Calculated properties

With r²SCAN on r²SCAN+rVV10 geometries, we obtain for a free-standing (011) film of 8 cation layers cut from polar orthorhombic (Pca21) Hf0.5Zr0.5O2 (polar axis c, Hf and Zr in alternate planes, at -3% biaxial strain, bare, faces named by its polarization as cut) (remark: not checked against measurements) a bulk energy difference ΔE (equally strained parent crystal minus unstrained monoclinic P21/c) of 141.7 meV per cation.
With LDA on r²SCAN+rVV10 geometries, we obtain for a substrate-free ZrO2 film 5 cation layers thick, cut parallel to the (111) plane of the cubic Fm-3m crystal (at +1.5% biaxial strain, bare, held to its symmetry) (remark: not checked against measurements) a bulk energy difference ΔE (equally strained parent crystal minus unstrained monoclinic P21/c) of 126.6 meV per cation.
With one-shot HSE06 on r²SCAN+rVV10 orbitals and geometries, we obtain for a freestanding (100)-oriented tetragonal HfO2 (P42/nmc) thin film with a thickness of 8 cation layers (indices based on a 3.6 × 3.6 × 5.2 Å unit cell, +1.5% in-plane biaxial strain, no adsorbates) (remark: not checked against measurements) a bulk energy difference ΔE (equally strained parent crystal minus unstrained monoclinic P21/c) of 165.8 meV per cation.